single Ar atom on freestanding 1L h-BN with one V_B defect, permeation TS | r2SCAN+rVV10 | calculated gap between the filled and empty levels at Γ (in a periodic sheet of 71 atoms) 2.68 eV
single N2 molecule on pristine free-standing 2D SiO2 (hexagonal bilayer), permeation TS | HSE06-D3(BJ) on r2SCAN+rVV10 geometries | calculated gap between the filled and empty levels at Γ (in a periodic sheet of 84 atoms) 7.30 eV
one CH4 molecule on free-standing monolayer h-BN with a ten-atom hole (two fused rings) whose 8 rim atoms each carry one H, the relaxed defect's two sides differ, and one is called the upper, at the transition state for passing through | HSE06-D3(BJ) on r2SCAN+rVV10 geometries | calculated gap between the filled and empty levels at Γ (in a periodic sheet of 94 atoms) 5.59 eV
one H2 molecule on free-standing monolayer 1H-MoS2 with two S vacancies, one in each face and as close as they can be, dissociated and chemisorbed | HSE06-D3(BJ) on r2SCAN+rVV10 geometries (remark: one such state, which may not be the lowest) | calculated gap between the filled and empty levels at Γ (in a periodic sheet of 79 atoms) 1.15 eV
one Ne atom on free-standing monolayer 1H-MoS2 with one Mo vacancy, in its well within the opening | HSE06-D3(BJ) on r2SCAN+rVV10 geometries | calculated gap between the filled and empty levels at Γ (in a periodic sheet of 80 atoms) 1.10 eV
one Xe atom on free-standing monolayer h-BN with a triangular nine-atom hole (six B and three N) whose 9 rim atoms each carry one H, permeation TS | HSE06-D3(BJ) on r2SCAN+rVV10 geometries | calculated gap between the filled and empty levels at Γ (in a periodic sheet of 96 atoms) 5.44 eV
one H2O molecule on free-standing monolayer 1H-WSe2 with two Se vacancies, one in each face and as close as they can be, dissociated and chemisorbed | HSE06-D3(BJ) on r2SCAN+rVV10 geometries (remark: one such state, which may not be the lowest) | calculated gap between the filled and empty levels at Γ (in a periodic sheet of 79 atoms) 1.59 eV
one He atom on free-standing monolayer h-BN with a four-atom hole (one N and its three neighbours) whose 6 rim atoms are replaced by O, physisorbed configuration | HSE06-D3(BJ) on r2SCAN+rVV10 geometries | calculated gap between the filled and empty levels at Γ (in a periodic sheet of 68 atoms) 5.85 eV